Relaxed structures from a DFT study of these cases:
- N on O's site with added H near the interface of amorphous Al2O3 on β-Ga2O3(-201)
- N on O's site near the interface of amorphous Al2O3 on β-Ga2O3(-201)

They can include metastable forms and reference structures, such as a clean host or a free molecule. Learned potentials proposed many of the starting structures, and made any amorphous part.

A periodic cell (Al48Ga60NO161, charge +1), relaxed in r2SCAN:
270
Lattice="10.5862 0 0 0.3246 10.5813 0 0 0 25.3893" pbc="T T T"
Al 0.444 9.926 0.025
Ga 5.955 8.665 0.117
Ga 3.663 6.646 0.204
Ga 9.868 2.243 0.349
Ga 7.811 0.124 0.413
Ga 1.679 4.224 0.433
O 3.365 4.842 0.831
O 5.431 6.925 0.784
O 7.586 9.058 1.045
O 0.972 2.667 1.105
O 0.382 5.496 1.09
O 4.75 9.934 1.108
O 9.575 0.45 1.188
O 3.885 1.895 1.246
O 6.206 3.997 1.172
O 8.371 6.104 1.179
O 6.645 1.407 1.288
O 2.596 7.675 1.283
O 10.465 8.465 1.317
O 1.827 10.417 1.326
O 8.82 3.351 1.455
Ga 6.439 5.866 2.009
Ga 4.34 3.737 2.074
Ga 2.061 1.576 2.226
Ga 1.023 7.166 2.233
Ga 8.673 7.997 2.18
Ga 3.201 9.257 2.156
Ga 5.061 0.768 2.42
Ga 7.265 2.863 2.491
Ga 9.37 4.911 2.492
Ga 10.822 10.094 2.633
O 4.932 5.283 3.128
O 2.773 3.169 3.162
O 7.108 7.326 3.158
O 3.291 0.365 3.294
O 9.877 6.671 3.278
O 5.516 2.498 3.366
O 7.667 4.586 3.402
O 2.06 6.013 3.42
O 4.268 8.169 3.419
O 1.466 8.808 3.405
O 0.597 1.061 3.518
O 9.246 9.408 3.466
O 6.435 10.226 3.522
O 10.502 3.907 3.636
O 8.294 1.747 3.668
Ga 3.774 6.474 3.936
Ga 1.669 4.327 4.011
Ga 5.972 8.501 4.004
Ga 7.778 0.058 4.153
Ga 9.978 2.238 4.199
Ga 3.144 0.504 5.144
Ga 9.74 6.834 5.136
Ga 5.391 2.595 5.22
Ga 7.544 4.714 5.235
Ga 1.353 8.928 5.238
O 4.85 0.917 5.713
O 0.835 7.245 5.743
O 9.244 5.157 5.799
O 3.034 9.412 5.752
O 7.07 3.055 5.904
O 4.221 3.801 5.929
O 1.546 4.462 5.89
O 6.39 5.923 5.937
O 3.65 6.586 5.857
O 5.841 8.665 5.894
O 7.66 0.187 6.001
O 2.006 1.7 5.97
O 8.583 7.982 5.959
O 10.758 10.14 5.975
O 9.777 2.435 6.095
Ga 10.486 4.142 6.814
Ga 4.82 5.361 6.92
Ga 4.074 8.319 6.929
Ga 6.191 10.381 6.942
Ga 0.476 1.091 7.012
Ga 2.705 3.211 6.971
Ga 1.913 6.238 6.962
Ga 7.033 7.426 6.975
Ga 9.22 9.503 6.985
Ga 8.014 1.847 7.076
O 9.315 0.71 7.992
O 6.428 1.308 7.986
O 0.855 2.899 7.995
O 3.083 5.002 7.974
O 0.343 5.603 7.973
O 5.277 7.096 7.975
O 2.523 7.751 7.969
O 7.455 9.156 7.985
O 4.676 9.827 7.985
O 1.516 0.016 8.21
O 3.68 2.142 8.2
O 5.798 4.297 8.191
O 8.092 6.259 8.192
O 10.258 8.438 8.21
Ga 3.213 0.454 8.769
Ga 5.371 2.594 8.761
Ga 9.764 6.76 8.816
Ga 1.356 8.914 8.785
O 8.149 3.061 8.912
Ga 7.366 4.789 8.97
Ga 5.169 7.301 9.844
Ga 7.36 9.391 9.843
Ga 9.287 0.888 9.859
Ga 0.791 3.089 9.868
Ga 2.998 5.181 9.854
N 8.14 2.339 10.285
O 0.388 1.366 10.379
O 2.502 3.498 10.386
O 4.689 5.624 10.434
O 6.873 7.71 10.408
O 9.064 9.816 10.394
O 5.868 0.027 10.572
O 3.13 0.654 10.617
O 5.271 2.815 10.613
O 10.244 4.335 10.595
O 1.841 6.381 10.639
O 4.006 8.485 10.604
O 1.255 9.103 10.632
O 9.661 7.015 10.663
O 7.418 5.007 10.779
Ga 1.382 0.305 11.638
Ga 6.468 1.61 11.551
Ga 8.703 3.741 11.638
Ga 4.654 10.029 11.617
Ga 3.535 2.448 11.65
Ga 0.28 5.823 11.695
Ga 2.469 7.906 11.658
Ga 10.099 8.762 11.664
Ga 5.691 4.605 11.772
Ga 7.878 6.701 11.762
O 2.001 1.846 12.634
O 10.718 10.323 12.611
O 7.568 0.535 12.7
O 4.741 1.208 12.682
O 6.941 3.307 12.699
O 4.128 3.992 12.664
O 8.531 8.248 12.665
O 2.88 9.636 12.665
O 9.736 2.608 12.767
O 1.315 4.713 12.838
O 9.129 5.456 12.774
O 6.319 6.131 12.769
O 0.688 7.561 12.782
O 5.7 8.966 12.808
O 3.471 6.885 12.94
Ga 9.244 0.944 13.345
Ga 0.833 3.038 13.384
Ga 7.373 9.46 13.381
Ga 2.973 5.194 13.467
Ga 5.151 7.35 13.488
Al 2.789 9.761 14.439
Al 4.664 1.236 14.493
Al 6.896 3.389 14.513
Al 9.146 5.52 14.601
Al 0.566 7.667 14.606
O 4.452 10.177 14.92
O 6.302 1.767 14.956
O 8.555 3.89 15.041
O 1.292 0.281 15.132
O 0.198 5.995 15.109
O 9.083 1.007 15.167
O 0.734 2.947 15.206
O 5.674 4.539 15.186
O 2.168 8.262 15.157
O 7.265 9.549 15.222
O 3.526 2.333 15.336
O 2.891 5.082 15.269
O 8.017 6.704 15.307
O 5.332 7.409 15.324
O 9.987 8.781 15.393
Al 6.434 6.086 15.896
Al 1.856 1.748 16.004
Al 7.296 0.706 16.11
Al 4.068 3.914 16.09
Al 9.637 2.763 16.205
Al 5.564 9.091 16.163
Al 10.498 10.382 16.17
Al 1.36 5.178 16.448
Al 8.464 8.316 16.422
O 5.638 0.166 17.046
O 7.958 2.295 17.029
Al 2.341 8.337 16.969
O 0.102 1.405 17.114
O 10.469 4.2 17.177
O 8.718 10.233 17.227
O 1.504 6.805 17.341
O 6.758 8.126 17.327
O 3.949 9.082 17.252
O 2.638 4.175 17.419
O 6.925 5.271 17.375
O 1.04 9.491 17.442
O 2.602 1.068 17.542
O 5.089 3.531 17.652
O 9.31 7.205 17.696
Al 4.089 0.171 17.912
Al 6.966 3.418 18.076
Al 1.073 0.458 18.282
Al 8.206 5.954 18.35
Al 3.799 4.114 18.716
Al 0.323 7.423 18.691
Al 7.782 0.535 18.824
Al 10.207 4.108 18.912
O 8.453 4.263 18.973
Al 6.618 8.275 19.105
O 6.619 1.92 19.154
O 10.696 5.747 19.554
O 2.096 7.911 19.621
O 4.366 0.444 19.664
O 4.162 5.557 19.659
O 7.474 6.809 19.711
O 4.915 8.336 19.71
O 7.534 9.634 19.71
O 9.13 0.689 19.895
O 0.452 2.873 19.853
O 10.293 8.588 19.921
O 1.157 0.181 19.951
O 3.48 2.935 19.994
Al 3.598 7.173 20.111
Al 5.213 2.063 20.277
Al 1.932 3.06 20.813
Al 1.224 9.111 20.841
Al 4.403 9.711 20.791
Al 10.515 1.276 20.901
Al 9.047 9.599 20.866
O 5.805 3.713 20.974
Al 5.017 5.291 21.336
Al 0.318 5.812 21.303
Al 7.977 6.488 21.384
O 1.654 4.648 21.67
O 9.231 5.23 21.842
O 4.074 6.855 21.801
O 2.902 9.425 21.767
O 8.636 8.023 21.923
O 10.593 10.238 21.923
O 5.39 1.468 21.978
O 1.562 1.819 21.954
O 0.894 7.312 22.005
O 6.398 6.232 22.068
O 5.527 9.311 22.09
O 9.486 2.204 22.247
O 8.134 10.539 22.325
Al 6.149 0.06 22.748
Al 5.597 3.129 22.762
O 4.28 4.403 22.772
Al 5.471 7.631 22.819
Al 8.881 3.731 22.901
Al 9.252 0.636 23.212
Al 2.636 4.745 23.168
O 7.182 3.695 23.498
Al 3.09 9.396 23.555
Al 1.725 1.705 23.674
Al 0.964 7.357 23.735
Al 8.613 8.277 23.671
O 6.904 7.949 23.994
O 3.041 0.517 24.109
O 2.047 3.391 24.154
O 2.175 6.112 24.226
O 4.254 8.143 24.192
O 9.851 7.026 24.251
O 1.513 8.938 24.27
O 0.225 1.016 24.37
O 5.259 2.408 24.415
O 9.733 4.125 24.432
O 9.397 9.715 24.409
O 6.195 10.488 24.511
O 8.245 1.663 24.695
Al 4.479 0.959 25.143
Al 6.811 2.868 25.141
Al 9.569 5.644 25.307

A periodic cell (Al48Ga60NO161, charge +2, net moment 1 μB), relaxed in HSE06:
270
Lattice="10.5862 0 0 0.3246 10.5813 0 0 0 25.3893" pbc="T T T"
Al 0.468 9.944 0.013
Ga 5.974 8.685 0.103
Ga 3.677 6.659 0.187
Ga 9.888 2.263 0.336
Ga 7.846 0.139 0.421
Ga 1.695 4.239 0.419
O 3.379 4.856 0.819
O 5.447 6.943 0.769
O 7.601 9.081 1.048
O 0.999 2.677 1.084
O 0.401 5.516 1.07
O 4.774 9.944 1.118
O 9.604 0.467 1.183
O 3.9 1.906 1.244
O 6.227 4.002 1.16
O 8.393 6.109 1.167
O 6.664 1.412 1.294
O 2.619 7.678 1.283
O 10.487 8.491 1.324
O 1.861 10.425 1.314
O 8.85 3.359 1.459
Ga 6.461 5.874 1.97
Ga 4.345 3.759 2.067
Ga 3.221 9.268 2.135
Ga 2.096 1.598 2.212
Ga 1.046 7.172 2.22
Ga 8.706 8.022 2.167
Ga 5.09 0.782 2.401
Ga 7.285 2.886 2.472
Ga 9.387 4.939 2.474
Ga 10.855 10.101 2.616
O 4.956 5.303 3.108
O 7.141 7.331 3.126
O 2.786 3.203 3.166
O 3.347 0.385 3.305
O 9.899 6.712 3.26
O 5.532 2.51 3.359
O 7.69 4.596 3.392
O 2.078 6.033 3.436
O 4.288 8.182 3.412
O 1.5 8.823 3.395
O 0.653 1.066 3.478
O 9.263 9.454 3.473
O 10.54 3.946 3.585
O 6.454 10.256 3.562
O 8.323 1.781 3.665
Ga 3.796 6.485 3.919
Ga 6.003 8.505 3.926
Ga 10.04 2.267 4.088
Ga 1.683 4.355 4.051
Ga 7.804 0.108 4.16
Ga 3.236 0.502 5.143
Ga 9.773 6.879 5.117
Ga 5.411 2.631 5.195
Ga 7.601 4.726 5.221
Ga 1.41 8.935 5.219
O 4.933 0.953 5.786
O 9.29 5.213 5.751
O 0.86 7.277 5.752
O 5.888 8.619 5.84
O 3.09 9.421 5.754
O 7.079 3.058 5.882
O 1.531 4.481 5.934
O 3.684 6.588 5.855
O 2.135 1.7 5.983
O 9.956 2.387 5.96
O 4.267 3.819 5.964
O 6.451 5.92 5.96
O 8.627 8.052 5.969
O 10.827 10.148 5.966
O 7.64 0.312 6.055
Ga 6.235 10.241 6.771
Ga 0.59 1.103 6.949
Ga 8.306 2.057 6.932
Ga 4.872 5.383 6.919
Ga 1.923 6.222 6.941
Ga 4.083 8.303 6.932
Ga 2.716 3.248 6.978
Ga 10.372 4.166 6.968
Ga 7.09 7.424 6.96
Ga 9.278 9.563 6.974
O 9.375 0.742 7.919
O 4.758 9.87 7.939
O 0.959 2.889 7.994
O 8.827 3.582 8.003
O 3.133 5.001 7.992
O 0.395 5.663 8.027
O 5.295 7.124 7.962
O 2.548 7.753 7.965
O 7.453 9.276 7.982
O 1.595 0.05 8.222
O 3.826 2.153 8.193
O 5.934 4.371 8.217
O 8.125 6.422 8.236
O 10.303 8.526 8.228
Ga 3.301 0.477 8.775
O 6.953 1.845 8.84
Ga 7.646 4.748 8.801
Ga 9.818 6.853 8.809
Ga 1.422 8.949 8.779
Ga 5.288 2.862 8.95
Ga 9.261 0.766 9.758
Ga 0.734 3.061 9.849
Ga 5.133 7.236 9.831
Ga 2.934 5.162 9.857
Ga 7.292 9.36 9.857
N 7.608 1.76 10.011
O 0.252 1.365 10.393
O 2.447 3.473 10.392
O 4.641 5.567 10.421
O 6.828 7.669 10.39
O 9.017 9.738 10.384
O 3.089 0.636 10.624
O 3.965 8.421 10.603
O 1.238 9.095 10.631
O 6.087 10.534 10.604
O 10.167 4.249 10.666
O 7.465 4.831 10.671
O 1.801 6.357 10.66
O 9.644 6.982 10.674
O 5.187 2.833 10.764
Ga 1.322 0.273 11.616
Ga 4.572 9.955 11.639
Ga 6.333 1.506 11.677
Ga 3.448 2.442 11.717
Ga 0.262 5.802 11.69
Ga 7.842 6.698 11.708
Ga 2.431 7.878 11.679
Ga 10.061 8.73 11.683
Ga 5.629 4.555 11.763
Ga 8.657 3.886 11.863
O 1.905 1.816 12.615
O 10.663 10.302 12.598
O 7.501 0.463 12.737
O 4.673 1.183 12.733
O 9.646 2.557 12.727
O 6.941 3.289 12.717
O 4.064 3.983 12.71
O 6.293 6.087 12.682
O 8.479 8.214 12.654
O 2.841 9.612 12.669
O 9.084 5.49 12.816
O 0.658 7.547 12.795
O 5.652 8.907 12.822
O 1.249 4.684 12.855
O 3.437 6.846 12.951
Ga 9.177 0.895 13.353
Ga 0.748 3.005 13.377
Ga 7.319 9.389 13.42
Ga 2.903 5.174 13.5
Ga 5.127 7.281 13.491
Al 2.759 9.739 14.451
Al 4.628 1.214 14.553
Al 6.87 3.384 14.562
Al 0.537 7.666 14.63
Al 9.12 5.538 14.66
O 4.416 10.151 14.926
O 6.271 1.758 14.96
O 8.543 3.894 15.025
O 1.258 0.257 15.128
O 10.761 5.998 15.126
O 9.046 0.983 15.167
O 0.675 2.898 15.186
O 5.653 4.542 15.207
O 2.138 8.249 15.173
O 7.231 9.524 15.247
O 2.845 5.06 15.294
O 7.981 6.706 15.331
O 5.313 7.384 15.32
O 3.484 2.323 15.362
O 9.949 8.775 15.403
Al 6.408 6.088 15.942
Al 1.808 1.719 16.008
Al 7.262 0.7 16.129
Al 4.03 3.904 16.125
Al 9.616 2.753 16.21
Al 5.53 9.073 16.178
Al 10.468 10.372 16.176
Al 8.429 8.316 16.45
Al 1.35 5.187 16.485
O 5.591 0.163 17.029
O 7.928 2.315 16.993
Al 2.309 8.338 16.992
O 0.073 1.393 17.11
O 10.47 4.184 17.175
O 8.678 10.237 17.242
O 6.722 8.108 17.341
O 3.922 9.07 17.258
O 6.914 5.261 17.398
O 1.471 6.81 17.352
O 1.005 9.489 17.445
O 2.564 1.048 17.54
O 2.638 4.199 17.452
O 5.075 3.53 17.664
O 9.282 7.203 17.709
Al 4.056 0.161 17.917
Al 6.956 3.413 18.081
Al 1.039 0.451 18.29
Al 8.196 5.943 18.373
Al 3.803 4.125 18.743
Al 0.3 7.416 18.704
Al 7.768 0.513 18.854
Al 10.202 4.099 18.914
O 8.451 4.248 18.965
O 6.617 1.907 19.144
Al 6.606 8.261 19.125
O 10.673 5.742 19.555
O 2.093 7.911 19.613
O 4.355 0.445 19.66
O 4.162 5.569 19.674
O 7.463 6.798 19.727
O 4.905 8.341 19.715
O 7.529 9.616 19.724
O 0.447 2.864 19.848
O 9.125 0.675 19.904
O 10.291 8.584 19.925
O 1.146 0.175 19.953
O 3.475 2.935 20.001
Al 3.591 7.18 20.129
Al 5.208 2.063 20.273
Al 1.923 3.058 20.811
Al 1.224 9.106 20.839
Al 4.401 9.715 20.792
Al 10.513 1.267 20.91
Al 9.052 9.589 20.878
O 5.801 3.715 20.961
Al 5.02 5.296 21.341
Al 0.311 5.81 21.304
Al 7.976 6.483 21.4
O 1.651 4.649 21.659
O 9.23 5.225 21.844
O 4.08 6.859 21.809
O 2.902 9.422 21.76
O 1.552 1.819 21.95
O 8.646 8.015 21.921
O 10.592 10.23 21.926
O 5.407 1.468 21.969
O 0.9 7.306 21.997
O 6.397 6.234 22.081
O 5.521 9.319 22.09
O 9.482 2.197 22.247
O 8.139 10.518 22.343
Al 6.151 0.06 22.75
Al 5.6 3.13 22.75
O 4.282 4.399 22.762
Al 5.476 7.641 22.818
Al 8.883 3.725 22.901
Al 9.258 0.634 23.213
Al 2.64 4.754 23.151
O 7.185 3.688 23.486
Al 3.101 9.403 23.546
Al 1.73 1.716 23.667
Al 0.975 7.364 23.725
Al 8.624 8.299 23.66
O 6.916 7.971 23.984
O 3.045 0.526 24.1
O 2.05 3.404 24.139
O 2.188 6.12 24.213
O 9.862 7.041 24.243
O 4.262 8.152 24.19
O 1.526 8.943 24.263
O 0.234 1.026 24.364
O 5.267 2.413 24.406
O 9.733 4.128 24.428
O 9.413 9.725 24.417
O 6.186 10.495 24.508
O 8.254 1.671 24.7
Al 4.482 0.97 25.13
Al 6.818 2.869 25.124
Al 9.587 5.654 25.29

A periodic cell (Al48Ga60NO161, charge +1), relaxed in HSE06:
270
Lattice="10.5862 0 0 0.3246 10.5813 0 0 0 25.3893" pbc="T T T"
Al 0.465 9.951 0.021
Ga 5.973 8.696 0.106
Ga 3.673 6.672 0.195
Ga 9.884 2.273 0.341
Ga 7.846 0.151 0.428
Ga 1.693 4.25 0.423
O 3.38 4.868 0.814
O 5.446 6.955 0.768
O 7.603 9.09 1.043
O 0.998 2.684 1.079
O 0.4 5.526 1.07
O 4.774 9.959 1.12
O 9.604 0.479 1.183
O 3.902 1.918 1.249
O 6.222 4.013 1.166
O 8.389 6.115 1.172
O 6.663 1.428 1.292
O 2.615 7.697 1.286
O 10.486 8.508 1.327
O 1.859 10.441 1.32
O 8.841 3.375 1.453
Ga 6.461 5.888 1.977
Ga 4.346 3.774 2.072
Ga 3.218 9.286 2.147
Ga 2.091 1.615 2.223
Ga 1.044 7.192 2.234
Ga 8.706 8.042 2.178
Ga 5.091 0.8 2.415
Ga 7.287 2.897 2.485
Ga 9.384 4.949 2.489
Ga 10.851 10.124 2.627
O 4.952 5.322 3.104
O 7.139 7.349 3.124
O 2.782 3.222 3.156
O 3.345 0.401 3.309
O 9.899 6.733 3.257
O 5.538 2.524 3.37
O 7.689 4.604 3.405
O 2.081 6.045 3.43
O 4.292 8.195 3.406
O 1.496 8.847 3.404
O 0.646 1.089 3.485
O 9.258 9.479 3.476
O 10.542 3.946 3.583
O 6.466 10.27 3.56
O 8.327 1.79 3.668
Ga 3.795 6.502 3.929
Ga 6.004 8.523 3.935
Ga 10.034 2.278 4.138
Ga 1.681 4.368 4.057
Ga 7.806 0.127 4.201
Ga 9.774 6.916 5.123
Ga 3.239 0.522 5.154
Ga 5.43 2.647 5.216
Ga 7.614 4.734 5.245
Ga 1.404 8.971 5.237
O 9.308 5.239 5.724
O 0.871 7.3 5.738
O 3.098 9.434 5.745
O 4.943 0.963 5.775
O 5.889 8.639 5.839
O 7.094 3.066 5.915
O 4.271 3.843 5.945
O 1.541 4.497 5.93
O 3.687 6.607 5.854
O 2.142 1.723 5.986
O 9.944 2.404 5.998
O 6.457 5.943 5.95
O 8.63 8.094 5.96
O 10.822 10.186 5.984
O 7.638 0.334 6.087
Ga 6.242 10.259 6.782
Ga 4.874 5.404 6.922
Ga 1.932 6.247 6.944
Ga 4.084 8.326 6.947
Ga 0.588 1.137 6.979
Ga 2.745 3.261 6.992
Ga 10.396 4.199 6.957
Ga 7.095 7.451 6.955
Ga 9.272 9.605 7.009
Ga 8.292 2.111 7.08
O 4.764 9.89 7.932
O 9.368 0.771 7.989
O 0.987 2.897 7.988
O 8.865 3.689 7.985
O 3.129 5.015 7.989
O 0.409 5.698 8.004
O 5.293 7.142 7.963
O 2.546 7.781 7.959
O 7.453 9.278 7.986
O 1.624 0.068 8.209
O 3.894 2.169 8.189
O 5.916 4.412 8.205
O 8.133 6.46 8.213
O 10.316 8.543 8.215
Ga 3.326 0.51 8.78
Ga 7.627 4.79 8.779
Ga 9.827 6.871 8.8
Ga 1.425 8.981 8.783
O 7.089 2.035 8.941
Ga 5.381 2.856 8.968
Ga 0.76 3.015 9.843
Ga 5.139 7.22 9.844
Ga 9.206 0.808 9.858
Ga 2.932 5.141 9.864
Ga 7.3 9.344 9.866
N 7.796 2.008 10.276
O 0.29 1.318 10.378
O 2.462 3.445 10.387
O 4.63 5.557 10.436
O 6.828 7.659 10.405
O 9.02 9.718 10.385
O 3.098 0.623 10.623
O 10.179 4.212 10.604
O 7.436 4.907 10.635
O 3.964 8.403 10.61
O 1.244 9.076 10.63
O 6.092 10.526 10.583
O 1.784 6.318 10.671
O 9.655 6.971 10.654
O 5.178 2.82 10.773
Ga 1.321 0.248 11.62
Ga 6.391 1.477 11.629
Ga 8.575 3.652 11.555
Ga 4.581 9.946 11.636
Ga 3.458 2.41 11.717
Ga 0.205 5.739 11.68
Ga 7.846 6.617 11.709
Ga 2.416 7.846 11.671
Ga 10.051 8.696 11.678
Ga 5.612 4.527 11.784
O 1.9 1.795 12.618
O 10.655 10.27 12.598
O 4.68 1.15 12.724
O 9.61 2.516 12.691
O 6.907 3.283 12.705
O 4.042 3.958 12.722
O 9.077 5.409 12.749
O 6.274 6.06 12.701
O 8.476 8.159 12.653
O 2.84 9.593 12.668
O 7.48 0.414 12.778
O 1.225 4.65 12.845
O 0.651 7.529 12.791
O 5.639 8.884 12.829
O 3.414 6.824 12.959
Ga 9.163 0.862 13.345
Ga 0.701 2.975 13.343
Ga 7.318 9.333 13.416
Ga 2.872 5.147 13.486
Ga 5.108 7.256 13.485
Al 2.76 9.716 14.442
Al 4.633 1.194 14.533
Al 6.871 3.362 14.52
Al 9.114 5.492 14.577
Al 0.529 7.64 14.612
O 4.415 10.133 14.935
O 6.271 1.742 14.97
O 8.533 3.863 15.032
O 1.256 0.224 15.132
O 10.746 5.971 15.109
O 9.043 0.962 15.167
O 0.657 2.863 15.163
O 5.648 4.509 15.2
O 2.133 8.225 15.167
O 7.233 9.484 15.25
O 2.83 5.036 15.285
O 7.986 6.664 15.307
O 5.313 7.358 15.32
O 3.485 2.298 15.356
O 9.949 8.751 15.4
Al 6.412 6.048 15.91
Al 1.803 1.698 15.987
Al 7.269 0.674 16.116
Al 4.027 3.884 16.109
Al 9.612 2.732 16.196
Al 5.533 9.046 16.173
Al 10.462 10.35 16.172
Al 8.425 8.285 16.426
Al 1.341 5.171 16.469
O 5.601 0.134 17.038
O 7.939 2.276 17.021
Al 2.307 8.319 16.976
O 0.075 1.371 17.105
O 10.478 4.16 17.17
O 8.685 10.217 17.236
O 1.467 6.794 17.349
O 6.728 8.089 17.341
O 3.92 9.047 17.259
O 2.638 4.192 17.448
O 6.903 5.246 17.39
O 1.002 9.462 17.45
O 2.565 1.029 17.53
O 5.071 3.513 17.662
O 9.278 7.189 17.703
Al 4.057 0.143 17.908
Al 6.953 3.4 18.07
Al 1.043 0.431 18.278
Al 8.18 5.938 18.359
Al 3.803 4.121 18.733
Al 0.294 7.415 18.69
Al 7.77 0.521 18.83
Al 10.2 4.098 18.905
O 8.448 4.248 18.957
Al 6.611 8.263 19.116
O 6.611 1.908 19.151
O 10.675 5.74 19.552
O 2.093 7.906 19.621
O 4.348 0.442 19.656
O 4.164 5.564 19.672
O 7.461 6.795 19.723
O 4.909 8.339 19.715
O 7.528 9.621 19.716
O 1.14 0.175 19.947
O 9.118 0.678 19.9
O 0.44 2.869 19.854
O 10.288 8.581 19.922
O 3.473 2.938 20.002
Al 3.594 7.177 20.122
Al 5.202 2.063 20.273
Al 1.919 3.062 20.81
Al 1.22 9.104 20.834
Al 4.398 9.713 20.788
Al 10.508 1.27 20.901
Al 9.046 9.596 20.868
O 5.798 3.714 20.969
Al 5.019 5.296 21.341
Al 0.309 5.813 21.299
Al 7.974 6.487 21.395
O 1.65 4.654 21.66
O 9.227 5.229 21.843
O 4.079 6.86 21.806
O 2.899 9.427 21.76
O 8.64 8.021 21.919
O 10.587 10.235 21.921
O 5.399 1.47 21.971
O 1.551 1.823 21.95
O 0.892 7.309 22
O 6.396 6.238 22.081
O 5.518 9.322 22.089
O 9.478 2.201 22.247
O 8.134 10.522 22.343
Al 6.146 0.063 22.75
Al 5.597 3.131 22.755
O 4.28 4.405 22.767
Al 5.473 7.645 22.818
Al 8.879 3.73 22.903
Al 9.257 0.638 23.212
Al 2.637 4.762 23.153
O 7.182 3.692 23.491
Al 3.096 9.41 23.546
Al 1.727 1.723 23.669
Al 0.967 7.37 23.728
Al 8.62 8.307 23.659
O 6.912 7.978 23.983
O 3.042 0.532 24.104
O 2.047 3.412 24.14
O 2.183 6.129 24.213
O 9.855 7.047 24.247
O 4.257 8.158 24.187
O 1.521 8.949 24.264
O 0.232 1.032 24.363
O 5.265 2.416 24.41
O 9.731 4.138 24.427
O 9.412 9.731 24.416
O 6.181 10.499 24.507
O 8.254 1.677 24.7
Al 4.479 0.974 25.141
Al 6.814 2.874 25.136
Al 9.582 5.659 25.298
